(10-14)-oriented rhombohedral perovskite LaAlO3 surface / r²SCAN / surface formation energy: 1.5 J/m^2
(11-20)-oriented rhombohedral Bi6NpO12 surface (R-3) / r²SCAN / surface formation energy: 0.3 J/m^2